With PBEsol at r2SCAN's lattice, we obtain for the magnesium–boron complex (Mg_{C}–B_{C}) in cubic diamond (carbon) (trigonal C_3v center, charge q = +1) a mean distance from B to 3 C neighbours (for the defect's B) of 1.527 Å.